First-principles data

According to scalar-relativistic r2SCAN, a two-atom system of uncharged Fe and Hg in free space (spin treatment: unrestricted, state: lowest found) has an expectation value of S² (1.4 Å apart) of 2.11, an expectation value of S² (1.5 Å apart) of 2.43, an expectation value of S² (1.6 Å apart) of 6.14, an expectation value of S² (1.8 Å apart) of 6.08, an expectation value of S² (2 Å apart) of 6.07 and an expectation value of S² (2.2 Å apart) of 6.06.
According to scalar-relativistic r2SCAN, an isolated pair of neutral He and I atoms (lowest electronic state found, spin-unrestricted) has an expectation value of S² (2.4 Å apart) of 0.76, an expectation value of S² (2.6 Å apart) of 0.76, an expectation value of S² (2.8 Å apart) of 0.76 and an expectation value of S² (3 Å apart) of 0.76.
According to scalar-relativistic r2SCAN, a two-atom system of uncharged Na and Te in free space (spin treatment: unrestricted, state: lowest found) has an expectation value of S² (0.25 Å apart) of 3.75, an expectation value of S² (0.3 Å apart) of 3.75, an expectation value of S² (0.35 Å apart) of 0.75, an expectation value of S² (0.45 Å apart) of 0.75, an expectation value of S² (0.5 Å apart) of 0.75 and an expectation value of S² (0.6 Å apart) of 0.76.
According to scalar-relativistic r2SCAN, a two-atom system of uncharged Ti and Fe in free space (spin treatment: unrestricted, state: lowest found) has an expectation value of S² (1.1 Å apart) of 0.00, an expectation value of S² (1.2 Å apart) of 0.00, an expectation value of S² (1.3 Å apart) of 0.11, an expectation value of S² (1.4 Å apart) of 0.10 and an expectation value of S² (1.5 Å apart) of 0.07.
At the scalar-relativistic r2SCAN level, an isolated pair of neutral C and Cr atoms (lowest electronic state found, spin-unrestricted) shows an expectation value of S² (0.35 Å apart) of 0.00, an expectation value of S² (0.4 Å apart) of 0.00, an expectation value of S² (0.45 Å apart) of 0.00, an expectation value of S² (0.5 Å apart) of 2.00, an expectation value of S² (0.6 Å apart) of 2.00 and an expectation value of S² (0.7 Å apart) of 6.00.
According to scalar-relativistic r2SCAN, a two-atom system of uncharged Fe and Ni in free space (spin treatment: unrestricted, state: lowest found) has an expectation value of S² (2 Å apart) of 6.11.
According to scalar-relativistic r2SCAN, a two-atom system of uncharged Ar and Mn in free space (spin treatment: unrestricted, state: lowest found) has an expectation value of S² (0.5 Å apart) of 0.75, an expectation value of S² (0.6 Å apart) of 0.75, an expectation value of S² (0.7 Å apart) of 0.75, an expectation value of S² (0.8 Å apart) of 0.75, an expectation value of S² (0.9 Å apart) of 0.76 and an expectation value of S² (1 Å apart) of 3.76.
According to scalar-relativistic r2SCAN, a two-atom system of uncharged P and Co in free space (spin treatment: unrestricted, state: lowest found) has an expectation value of S² (0.2 Å apart) of 0.00, an expectation value of S² (0.25 Å apart) of 2.01, an expectation value of S² (0.3 Å apart) of 2.01, an expectation value of S² (0.35 Å apart) of 2.01, an expectation value of S² (0.4 Å apart) of 2.00 and an expectation value of S² (0.45 Å apart) of 2.00.
At the scalar-relativistic r2SCAN level, a two-atom system of uncharged Kr and Tc in free space (spin treatment: unrestricted, state: lowest found) shows an expectation value of S² (1.3 Å apart) of 3.76, an expectation value of S² (1.4 Å apart) of 3.76, an expectation value of S² (1.5 Å apart) of 3.77, an expectation value of S² (1.6 Å apart) of 3.77, an expectation value of S² (1.8 Å apart) of 3.77 and an expectation value of S² (2 Å apart) of 3.77.
According to scalar-relativistic r2SCAN, a two-atom system of uncharged Ta and Bi in free space (spin treatment: unrestricted, state: lowest found) has an expectation value of S² (0.45 Å apart) of 2.01, an expectation value of S² (0.5 Å apart) of 0.00, an expectation value of S² (0.6 Å apart) of 0.00, an expectation value of S² (0.7 Å apart) of 0.00, an expectation value of S² (0.8 Å apart) of 0.00 and an expectation value of S² (0.9 Å apart) of 0.00.
At the scalar-relativistic r2SCAN level, an isolated pair of neutral Zn and W atoms (lowest electronic state found, spin-unrestricted) shows an expectation value of S² (0.8 Å apart) of 2.02, an expectation value of S² (0.9 Å apart) of 2.02, an expectation value of S² (1 Å apart) of 2.02, an expectation value of S² (1.1 Å apart) of 2.10, an expectation value of S² (1.2 Å apart) of 2.13 and an expectation value of S² (1.3 Å apart) of 6.04.
According to scalar-relativistic r2SCAN, a two-atom system of uncharged V and Hf in free space (spin treatment: unrestricted, state: lowest found) has an expectation value of S² (0.3 Å apart) of 0.76, an expectation value of S² (0.35 Å apart) of 0.76, an expectation value of S² (0.4 Å apart) of 0.76, an expectation value of S² (0.45 Å apart) of 0.77, an expectation value of S² (0.5 Å apart) of 0.76 and an expectation value of S² (0.6 Å apart) of 0.76.
At the scalar-relativistic r2SCAN level, an isolated pair of neutral Co and Sr atoms (lowest electronic state found, spin-unrestricted) shows an expectation value of S² (0.6 Å apart) of 0.97, an expectation value of S² (0.7 Å apart) of 0.78, an expectation value of S² (0.8 Å apart) of 0.76, an expectation value of S² (0.9 Å apart) of 0.75, an expectation value of S² (1 Å apart) of 0.75 and an expectation value of S² (1.1 Å apart) of 0.75.
According to scalar-relativistic r2SCAN, an isolated pair of neutral Fe and Cd atoms (lowest electronic state found, spin-unrestricted) has an expectation value of S² (1.3 Å apart) of 2.27, an expectation value of S² (1.4 Å apart) of 2.29, an expectation value of S² (1.5 Å apart) of 6.11, an expectation value of S² (1.6 Å apart) of 6.08, an expectation value of S² (1.8 Å apart) of 6.11 and an expectation value of S² (2 Å apart) of 6.13.
According to scalar-relativistic r2SCAN, a two-atom system of uncharged Be and Tc in free space (spin treatment: unrestricted, state: lowest found) has an expectation value of S² (0.1 Å apart) of 0.75, an expectation value of S² (0.125 Å apart) of 0.75, an expectation value of S² (0.15 Å apart) of 0.75, an expectation value of S² (0.2 Å apart) of 0.75, an expectation value of S² (0.25 Å apart) of 0.75 and an expectation value of S² (0.3 Å apart) of 0.75.
According to scalar-relativistic r2SCAN, an isolated pair of neutral Be and Re atoms (lowest electronic state found, spin-unrestricted) has an expectation value of S² (0.15 Å apart) of 0.75, an expectation value of S² (0.2 Å apart) of 0.75, an expectation value of S² (0.25 Å apart) of 0.75, an expectation value of S² (0.3 Å apart) of 0.75, an expectation value of S² (0.35 Å apart) of 0.75 and an expectation value of S² (0.4 Å apart) of 0.75.
At the scalar-relativistic r2SCAN level, a two-atom system of uncharged Na and Au in free space (spin treatment: unrestricted, state: lowest found) shows an expectation value of S² (1.2 Å apart) of 0.76, an expectation value of S² (1.3 Å apart) of 0.36, an expectation value of S² (1.4 Å apart) of 0.00, an expectation value of S² (1.5 Å apart) of 0.00, an expectation value of S² (1.6 Å apart) of 0.00 and an expectation value of S² (1.8 Å apart) of 0.00.
According to scalar-relativistic r2SCAN, a two-atom system of uncharged H and Br in free space (spin treatment: unrestricted, state: lowest found) has an expectation value of S² (0.6 Å apart) of 0.00, an expectation value of S² (0.7 Å apart) of 0.00, an expectation value of S² (0.8 Å apart) of 0.00, an expectation value of S² (0.9 Å apart) of 0.00, an expectation value of S² (1 Å apart) of 0.00 and an expectation value of S² (1.1 Å apart) of 0.00.
At the scalar-relativistic r2SCAN level, a two-atom system of uncharged Ti and Y in free space (spin treatment: unrestricted, state: lowest found) shows an expectation value of S² (0.6 Å apart) of 0.76, an expectation value of S² (0.7 Å apart) of 0.76, an expectation value of S² (0.8 Å apart) of 0.76, an expectation value of S² (0.9 Å apart) of 0.76, an expectation value of S² (1 Å apart) of 3.76 and an expectation value of S² (1.1 Å apart) of 3.76.
At the scalar-relativistic r2SCAN level, a two-atom system of uncharged Ar and Ba in free space (spin treatment: unrestricted, state: lowest found) shows an expectation value of S² (3.25 Å apart) of 0.00, an expectation value of S² (3.5 Å apart) of 0.00, an expectation value of S² (3.75 Å apart) of 0.00 and an expectation value of S² (4 Å apart) of 0.16.
According to scalar-relativistic r2SCAN, a two-atom system of uncharged C and K in free space (spin treatment: unrestricted, state: lowest found) has an expectation value of S² (0.1 Å apart) of 0.75, an expectation value of S² (0.125 Å apart) of 0.75, an expectation value of S² (0.15 Å apart) of 0.75, an expectation value of S² (0.2 Å apart) of 0.75, an expectation value of S² (0.25 Å apart) of 0.75 and an expectation value of S² (0.3 Å apart) of 0.75.
According to scalar-relativistic r2SCAN, an isolated pair of neutral F and Bi atoms (lowest electronic state found, spin-unrestricted) has an expectation value of S² (0.25 Å apart) of 0.00, an expectation value of S² (0.3 Å apart) of 0.00, an expectation value of S² (0.35 Å apart) of 1.01, an expectation value of S² (0.4 Å apart) of 2.01, an expectation value of S² (0.45 Å apart) of 2.01 and an expectation value of S² (0.5 Å apart) of 2.01.
At the scalar-relativistic r2SCAN level, a two-atom system of uncharged Sb and Hg in free space (spin treatment: unrestricted, state: lowest found) shows an expectation value of S² (0.9 Å apart) of 0.75, an expectation value of S² (1 Å apart) of 0.75, an expectation value of S² (1.1 Å apart) of 0.75, an expectation value of S² (1.2 Å apart) of 0.76, an expectation value of S² (1.3 Å apart) of 0.76 and an expectation value of S² (1.4 Å apart) of 0.76.
According to scalar-relativistic r2SCAN, a two-atom system of uncharged Pd and Cs in free space (spin treatment: unrestricted, state: lowest found) has an expectation value of S² (0.35 Å apart) of 0.75, an expectation value of S² (0.4 Å apart) of 0.75, an expectation value of S² (0.45 Å apart) of 0.75, an expectation value of S² (0.5 Å apart) of 0.75, an expectation value of S² (0.6 Å apart) of 3.76 and an expectation value of S² (0.7 Å apart) of 3.76.
At the scalar-relativistic r2SCAN level, a two-atom system of uncharged Mg and Mo in free space (spin treatment: unrestricted, state: lowest found) shows an expectation value of S² (0.5 Å apart) of 2.36, an expectation value of S² (0.6 Å apart) of 2.28, an expectation value of S² (0.7 Å apart) of 2.25, an expectation value of S² (0.8 Å apart) of 2.02, an expectation value of S² (0.9 Å apart) of 2.03 and an expectation value of S² (1 Å apart) of 2.02.
According to scalar-relativistic r2SCAN, a two-atom system of uncharged Ag and Sb in free space (spin treatment: unrestricted, state: lowest found) has an expectation value of S² (0.35 Å apart) of 2.02, an expectation value of S² (0.4 Å apart) of 2.02, an expectation value of S² (0.45 Å apart) of 2.01, an expectation value of S² (0.5 Å apart) of 1.00, an expectation value of S² (0.6 Å apart) of 0.00 and an expectation value of S² (0.7 Å apart) of 0.00.
According to scalar-relativistic r2SCAN, a two-atom system of uncharged Sr and Bi in free space (spin treatment: unrestricted, state: lowest found) has an expectation value of S² (2.4 Å apart) of 0.76, an expectation value of S² (2.6 Å apart) of 0.89 and an expectation value of S² (2.8 Å apart) of 0.94.
At the scalar-relativistic r2SCAN level, an isolated pair of neutral Ne and Bi atoms (lowest electronic state found, spin-unrestricted) shows an expectation value of S² (3.25 Å apart) of 3.75 and an expectation value of S² (3.5 Å apart) of 3.75.
According to scalar-relativistic r2SCAN, a two-atom system of uncharged As and Pd in free space (spin treatment: unrestricted, state: lowest found) has an expectation value of S² (1.3 Å apart) of 3.76, an expectation value of S² (1.4 Å apart) of 3.76, an expectation value of S² (1.5 Å apart) of 3.76, an expectation value of S² (1.6 Å apart) of 0.76, an expectation value of S² (1.8 Å apart) of 0.76 and an expectation value of S² (2 Å apart) of 3.76.
According to scalar-relativistic r2SCAN, a two-atom system of uncharged Co and Re in free space (spin treatment: unrestricted, state: lowest found) has an expectation value of S² (0.7 Å apart) of 6.03, an expectation value of S² (0.8 Å apart) of 6.02, an expectation value of S² (0.9 Å apart) of 6.04, an expectation value of S² (1 Å apart) of 6.08, an expectation value of S² (1.1 Å apart) of 6.10 and an expectation value of S² (1.2 Å apart) of 2.01.
At the scalar-relativistic r2SCAN level, a two-atom system of uncharged Se and Ta in free space (spin treatment: unrestricted, state: lowest found) shows an expectation value of S² (0.35 Å apart) of 0.75, an expectation value of S² (0.4 Å apart) of 0.75, an expectation value of S² (0.45 Å apart) of 0.76, an expectation value of S² (0.5 Å apart) of 0.75, an expectation value of S² (0.6 Å apart) of 0.75 and an expectation value of S² (0.7 Å apart) of 0.75.
According to scalar-relativistic r2SCAN, a two-atom system of uncharged Ga and Ag in free space (spin treatment: unrestricted, state: lowest found) has an expectation value of S² (0.3 Å apart) of 2.01, an expectation value of S² (0.35 Å apart) of 0.00, an expectation value of S² (0.4 Å apart) of 0.00, an expectation value of S² (0.45 Å apart) of 0.00, an expectation value of S² (0.5 Å apart) of 2.01 and an expectation value of S² (0.6 Å apart) of 2.01.